Calculated properties

Within r²SCAN on HSE06 geometries, Se on O's site in monoclinic ZrO2 (P21/c) (charge -1, spin 1/2, on the O site with 3 Zr at a mean 2.09 Å, about C1 symmetry, nucleus: Zr with 7 O at 2.06 to 2.31 Å, 5.59 Å from the atom with the most spin) (remark: hardly checked against measurements for such a metal; much of the isotropic part may be the PAW potential's error; the isotropic part is numerically unsure by about 3 MHz; the orbital term is left out, and may be large; the isotropic part lacks core polarization; in a test radical the isotropic part was over 25% off the all-electron value) is found to have an isotropic ⁹¹Zr HFCC of -4.23 MHz.